First-principles data

| Formula | System | Theory | Remark | Result |
|---|---|---|---|---|
| reaction Rh(EtCp)(cod)* → Rh(EtCp)* + cod* on Rh(211) | cod: 1,5-cyclooctadiene | r2SCAN+rVV10//rev-vdW-DF2 | this method puts whole depositions too far uphill; an adsorbate's ring lies on the surface, and has nearly left its metal; the slab's lower magnetic state isn't used | surface reaction energy ΔE, each adsorbate in its own cell -1.70 eV |
| bare monoclinic HfO2(-111) | reaction TiCl3* → TiCl2* + Cl* (further dissociation; following TiCl4 → TiCl3* + Cl*; the grafted Ti is bonded to two O of the surface), 1.31 nm² cell | ωB97M-V//r2SCAN+rVV10 | not checked against measurements | E_rxn -0.12 eV |
| the reaction HCOOH* + F* → HCOO* + HF* on Ir(100) | - | rev-vdW-DF2 | not checked against measurements | surface reaction energy ΔE, each adsorbate in its own cell -0.34 eV |
| NH3* dissociating into NH2* and H* on Mo (110) precovered with 1.1 methylbenzene per square nanometre | 1.75 nm² cell | rev-vdW-DF2 | not checked against measurements | surface reaction energy ΔE, each adsorbate in its own cell -0.94 eV |